[DD-PBE0 on HSE06 geometries] diamond cubic silicon, Cd_Si, charge -1, spin 1/2, about Cs symmetry, nucleus: Si with 3 Si at 2.32 to 2.35 Å and 1 Cd at 2.49 Å, 4.07 Å from the atom with the most spin, mean of 2 alike (remark: sensitive to the k-mesh; the isotropic part lacks core polarization): ²⁹Si isotropic hyperfine coupling constant = -9.71 MHz, anisotropic ²⁹Si hyperfine constant b (A∥ = a + 2b) = -5.34 MHz